{"compound": "trigonal Al6P5As", "space_group": "P3m1", "method": "PET-OMAD-S+D3(BJ) (machine-learned potential)", "volume per atom [Å3/atom]": 20.3}
{"compound": "hexagonal Ti3IrGa5", "space_group": "P-62m", "method": "DFT-r2SCAN", "ρ_calc [g/cm^3]": 8.056, "average nearest-neighbour interatomic distance [Å]": 2.528, "unit-cell edge length a [Å]": 6.484, "lattice parameter c [Å]": 3.875, "average nearest-neighbor distance at the 15-coordinate Ti site [Å]": 3.015}